DFT results

* Zn2GeSe4 (No. 82): r²SCAN electronic permittivity 7.19, lowest optical vibration at Γ 77 cm⁻¹, highest vibration at Γ, with the longitudinal shift 299 cm⁻¹, mean frequency of the polar vibrations 161 cm⁻¹
* NaMnCl4 (No. 15): r2SCAN+rVV10 bulk modulus 17 GPa